DFT results

TiIrO₄ (space group Cmmm, No. 65), neutral oxygen vacancy (next to 2 Ir and 1 Ti), 24-site supercell by DFT-PBE → average outward displacement of the defect's nearest neighbors -0.031 Å, maximum atomic displacement in the host lattice 0.088 Å